Compound	Space group	System	Method	Optical transition energy (median) [eV]
TiZr$_2$S$_5$Se	Cm	-2.25% biaxial strain in the (001) plane	MVS	3.400
wolframite-type ZnMoO$_4$	-	-	r²SCAN	5.619
cubic Ag$_3$PO$_4$	-	-	r²SCAN	8.294
Sc2CdGeO5	P3m1	-	r²SCAN+rVV10	6.370